Simulation summary

formula; space group; system; functional; remark; result
α-germanium(II) selenide; -; Re dopant on a Ge site (Re_Ge), 1/16 substitution; optB86b-vdW; -; "total magnetization of the cell 1 μB; largest atomic spin magnetic moment 0.839 μB"
Ba₂AgB₂S₆; C2/m; -; TM; -; ΔEf -1.10 eV per atom
Mn₃Fe₃Co; R3m; -; MEAM (force field); not the ground state; incompressibility 162 GPa
Ca₂AlBiO₆; P2₁/c; -; MACE-MPA-0+D3(BJ) (machine-learned potential); without LO-TO splitting; maximum zone-center phonon frequency (no LO-TO splitting) 643 1/cm
HfGe₂BiO₈; I4̄m2; -; SevenNet-0 (machine-learned potential); without LO-TO splitting; maximum zone-center phonon frequency (no LO-TO splitting) 781 1/cm
VTa₂NbC₄; R3̄m; (112̄0) surface, 6.2-Å-thick slab; HSE06; -; electronic density of states near the Fermi level (within about 0.2 eV) 0.334 states/eV per atom
TaW6; R-3; -; r2SCAN; -; cell volume per atom 16.2 Å³ per atom
Ti2V2CN3; R-3m; -; PBEsol+DMFT; -; "maximum long-time d-shell magnetic moment in the paramagnetic phase 0.667 μB; max. instantaneous d moment 1.881 μB; m*/m_band 1.737"